Calculated properties

formula & space group & case & functional & remark & relative energy vs. the P1 ordering with 67% heteroatomic pairs [meV per atom] \\
\hline
In5As2P2Sb & P1 & P1 order with 44% unlike pairs & r²SCANh & doubtful: it includes the strain energy of another functional's geometry & 2.541 \\
BeCu2SiTeSe3 & Pm & - & r²SCAN & doubtful: it includes the strain energy of another functional's geometry & 115.8 \\
CdAg$_{2}$GeTe$_{3}$S & Cm & Cm order with 67% unlike pairs & LDA & doubtful: it includes the strain energy of another functional's geometry & 2.710 \\
Zr$_{2}$HfS$_{5}$Te & P1 & P1 order with 56% unlike pairs & LDA & doubtful: it includes the strain energy of another functional's geometry & 0.324 \\
Al$_{2}$AgCuS$_{3}$Te & Cm & - & r²SCAN & - & 16.32 \\
Zn5Te2SSe2 & P1 & P1 order with 61% unlike pairs & r²SCAN & - & 0.107 \\